1. β-Si3N4(0001) with 6.0 F and 6.0 NH per nm², recoil ejection of NH from the surface, kick 50° from the outward normal at a random open azimuth to the group NH as a whole, which has 2 N-Si bonds to the surface and whose N lies 1.32 Å below the highest atom, 1.50 nm² cell at 0 K, one trajectory after a recoil of 11.63 eV: r2SCAN molecular dynamics vertical displacement of NH at 106.51 fs 3.54 Å